Calculated properties

At the DFT-HSE06 level, a Zn vacancy with added H near the interface of amorphous Al2O3 on ZnO(11-20) (z = 2.3 Å into ZnO, with z = 0 at interface 1) (remark: one site in one model; the defect moves or rebonds away from this site) shows a net spin moment (charge state +3) of 0.00 μB, a length of the H atom's shortest bond, to O (charge state +3) of 0.975 Å and an intrinsic atomic orbital (IAO) charge of the H atom (charge state +3) of 0.38 e.
According to rev-vdW-DF2 on r2SCAN+rVV10 geometries, one O atom on free-standing graphene with a single C vacancy whose 3 rim atoms are replaced by N (at the maximum of the minimum-energy path through the sheet) (remark: bonds of the sheet break open) has a net spin moment of 0.89 μB.
At the DFT-HSE06 level, a Ge dangling bond (backed by two Si and one Ge) with Sb in place of the Ge near the interface of SiO2 on relaxed Si0.5Ge0.5(001) (z = 0.9 Å into Si0.5Ge0.5, with z = 0 at interface 1) (remark: one site in one model) shows a net spin moment (charge state 0) of 0.00 μB, a length of the Sb atom's shortest bond, to Si (charge state 0) of 2.595 Å and an intrinsic atomic orbital (IAO) charge of the Sb atom (charge state 0) of 0.05 e.
According to DFT-HSE06, Ti on Hf's site near the interface of monoclinic HfO2(001) on amorphous SiO2 (depth 0.8 Å into m-HfO2 measured from interface 2, 7 O neighbours) (remark: one site in one model) has a net spin moment (charge state 0) of 0.00 μB, a length of the Ti atom's shortest bond, to O (charge state 0) of 1.735 Å and an intrinsic atomic orbital (IAO) charge of the Ti atom (charge state 0) of 1.56 e.
At the DFT-HSE06 level, an Al vacancy near the interface of pseudomorphic Al0.5Ga0.5N on GaN(0001) (1.0 Å into the Al0.5Ga0.5N from interface 2, the N face, (000-1), of GaN against Al0.5Ga0.5N, at a site bonded to 4 N) (remark: one site in one model; the defect moves or rebonds away from this site) shows a net spin moment (charge state +4) of 1 μB, a shortest distance across the vacancy, N-N (charge state +4) of 1.26 Å and a largest Hirshfeld spin of one atom, on N (charge state +4) of 0.75 μB.
At the DFT-HSE06 level, the Si vacancy near the interface of a SiO2 layer on 4H-SiC(11-20) (4-fold C-coordinated site in 4H-SiC, 6.8 Å away from interface 1) (remark: one site in one model) shows a net spin moment (charge state -1) of 3 μB, a shortest distance across the vacancy, C-C (charge state -1) of 3.31 Å and a largest Hirshfeld spin of one atom, on C (charge state -1) of 0.49 μB.
According to DFT-HSE06, a Si vacancy near the interface of Al2O3 on 4H-SiC(0001) (4.0 Å into the 4H-SiC from interface 2, the C face, (000-1), of 4H-SiC against Al2O3, at a site bonded to 4 C) (remark: one site in one model; the defect moves or rebonds away from this site; involves a charge that breaks a bond of the interface's own) has a net spin moment (charge state 0) of 0.00 μB and a shortest distance across the vacancy, C-C (charge state 0) of 1.40 Å.
At the DFT-HSE06 level, an O vacancy near the interface of amorphous La2O3 on amorphous HfO2 (5.8 Å into the amorphous La2O3 from interface 2, at a site bonded to 4 La) (remark: one site in one model) shows a net spin moment (charge state 0) of 0.00 μB, a shortest distance across the vacancy, La-La (charge state 0) of 3.81 Å and a largest Hirshfeld spin of one atom, on La (charge state 0) of -0.18 μB.
According to DFT-HSE06, interstitial H in the GeO2/Ge(111) interface region (2.9 Å into Ge from interface 1, 1 Ge bonds at q = +1, 1 Ge bonds at q = -1) (remark: one site in one model) has a net spin moment (charge state -1) of 0.00 μB, a length of the H atom's shortest bond, to Ge (charge state -1) of 1.566 Å and an intrinsic atomic orbital (IAO) charge of the H atom (charge state -1) of -0.08 e.
At the DFT-HSE06 level, a •N≡Ga3 dangling bond with the N replaced by Se, near the interface of Si3N4 on polar-face Al0.25Ga0.75N (1.0 Å deep in Al0.25Ga0.75N, interface 2, N-face (000-1) Al0.25Ga0.75N/Si3N4) (remark: one site in one model) shows a net spin moment (charge state 0) of 0.00 μB, a length of the Se atom's shortest bond, to Ga (charge state 0) of 2.299 Å and an intrinsic atomic orbital (IAO) charge of the Se atom (charge state 0) of -0.02 e.
At the DFT-HSE06 level, Si-site Pt complexed with H in the vicinity of the Si(001)–SiO2 interface (at a depth of 3.6 Å in the Si from interface 1) (remark: one site in one model) shows a net spin moment (charge state 0) of 1 μB and a largest Hirshfeld spin of one atom, on Pt (charge state 0) of 0.25 μB.
According to DFT-HSE06, Ga on Si's site near the interface of SiO2 on the polar faces of GaN (2.5 Å into the amorphous SiO2 from interface 1, the Ga face, (0001), of GaN against SiO2, at a site bonded to 4 O) (remark: one site in one model) has a net spin moment (charge state -1) of 0.00 μB, a length of the Ga atom's shortest bond, to O (charge state -1) of 1.783 Å and an intrinsic atomic orbital (IAO) charge of the Ga atom (charge state -1) of 1.22 e.
According to DFT-HSE06, a Si dangling bond (backed by two Si and one O) with Sb in place of the Si near the interface of SiO2 on Si0.75Ge0.25(001) strained to Si (0.8 Å into the Si0.75Ge0.25 from interface 2) (remark: one site in one model) has a net spin moment (charge state 0) of 0.00 μB, a length of the Sb atom's shortest bond, to O (charge state 0) of 1.982 Å and an intrinsic atomic orbital (IAO) charge of the Sb atom (charge state 0) of 0.61 e.
According to DFT-HSE06, an As vacancy in the interfacial region between HfO2 and the Ga-terminated GaAs(001) substrate (7.6 Å deep in GaAs, measured from interface 1 (upper cation-terminated (001) face of GaAs against HfO2), 4 Ga neighbours) (remark: one site in one model) has a net spin moment (charge state +2) of 1 μB, a shortest distance across the vacancy, Ga-Ga (charge state +2) of 4.29 Å and a largest Hirshfeld spin of one atom, on Ga (charge state +2) of 0.20 μB.
At the DFT-HSE06 level, CH2-for-Te substitution in a suspended 2H-MoTe2 monolayer (remark: such sites, shapes and spins missed their lab check) shows a net spin moment (charge 0) of 0.0 μB.
According to DFT-HSE06, defect complex of an oxygen vacancy and an added nitrogen atom near the a-SiO2/a-InGaZnO4 heterointerface (distance from interface 2 into the amorphous InGaZnO4: 6.3 Å) (remark: one site in one model) has a net spin moment (charge state +2) of 1 μB, a length of the N atom's shortest bond, to O (charge state +2) of 1.348 Å, an intrinsic atomic orbital (IAO) charge of the N atom (charge state +2) of -0.49 e and a largest Hirshfeld spin of one atom, on N (charge state +2) of 0.60 μB.
At the DFT-HSE06 level, nitrogen substituting for oxygen together with added hydrogen near the amorphous HfO2/amorphous In2O3 interface (distance from interface 1 into the amorphous In2O3: 0.6 Å) (remark: one site in one model; the passivant doesn't stay bonded at the defect; its depth differs with its charge) shows a net spin moment (charge state +1) of 1 μB and a largest Hirshfeld spin of one atom, on N (charge state +1) of 0.81 μB.
According to DFT-HSE06, 4% biaxially tensile-strained free-standing ML 2H-MoS2 containing one Ti_Mo defect (remark: may be a broken-symmetry spin state; such sites, shapes and spins missed their lab check) has a net spin moment (charge 0) of 0.0 μB.
According to DFT-HSE06, O_i near the a-HfO2/a-Al2O3 interface (interface 1, depth 4.9 Å into a-Al2O3, CN(Al) = 2 and CN(O) = 1 for charge 0, CN(Al) = 3 for charge -2) (remark: one site in one model; the defect moves or rebonds away from this site; its depth differs with its charge) has a net spin moment (charge state -2) of 0.00 μB, a length of the O atom's shortest bond, to Al (charge state -2) of 1.766 Å and an intrinsic atomic orbital (IAO) charge of the O atom (charge state -2) of -0.91 e.
According to DFT-HSE06, interstitial O near the interface of amorphous HfO2 on amorphous In3GaZn2O8 (5.1 Å into the amorphous HfO2 from interface 1, bonded to 3 Hf + 1 O at charge +2, bonded to 3 Hf at charge -2) (remark: one site in one model; the defect moves or rebonds away from this site) has a net spin moment (charge state +2) of 0.00 μB, a length of the O atom's shortest bond, to O (charge state +2) of 1.495 Å and an intrinsic atomic orbital (IAO) charge of the O atom (charge state +2) of -0.42 e.
According to DFT-HSE06, W-substitutional Cd in freestanding ML 2H-WS2 (remark: such sites, shapes and spins missed their lab check) has a net spin moment (charge +1) of 1 μB, a distance from the Cd atom to its nearest neighbour, S (charge +1) of 2.60 Å, a Bader charge of the Cd atom (charge +1) of 0.89 e, a distance from the Cd atom to its nearest neighbour, S (charge 0) of 2.61 Å, a Bader charge of the Cd atom (charge 0) of 0.91 e and a distance from the Cd atom to its nearest neighbour, S (charge -1) of 2.60 Å.
At the rev-vdW-DF2 on r2SCAN+rVV10 geometries level, one C atom on free-standing pristine monolayer 1H-WS2 (where it lands) shows a net spin moment of 2 μB.
At the DFT-HSE06 level, H_ad on free-standing ML BiOCl (remark: the same atoms are lower as another defect; such sites, shapes and spins missed their lab check) shows a net spin moment (charge 0) of 1 μB, a distance from the H atom to its nearest Bi (charge 0) of 3.94 Å, a height of the H atom above the sheet's outer atomic plane (charge 0) of 2.54 Å, a Bader charge of the H atom (charge 0) of 0.01 e, a net spin moment (charge -1) of 0.0 μB and a distance from the H atom to its nearest neighbour, Bi (charge -1) of 1.81 Å.
At the DFT-r2SCAN level, an interstitial Co atom in a-SiOₓ (x = 1.75) (charge state 0, averaged over cells) (remark: the glass is a bond-switching model) shows a net spin moment (at the start of migration) of 1 μB, a distance from Co to its nearest atom (at the start of migration) of 2.05 Å and a strain energy of the glass (at the start of migration) of 1.86 eV.